Crystal, Symmetry, Method, Mass per unit volume [g/cc], Energy relative to the most stable decomposition products [meV per atom], Cohesive energy (E_coh) [eV atom⁻¹], Density of states at the Fermi level [per eV per atom]
Co₃RhBi₄, "P-3m1, #164", r2SCAN, 11.35, 241, 3.44, 0.56
Bi₃NbO₅, "I4mm, #107", r2SCAN+rVV10, 8.22, 204, 4.80, 0.10